Crystal	Space group	Theory	Remark	Result
Mo₂VSnSe₈	P3m1	TM	-	magnetic moment per atom 0.1 μB per atom
KLaSiSe₂S₂	P2₁	PBEsol	doubtful	m_h* (harmonic average over directions) 1.111 mₑ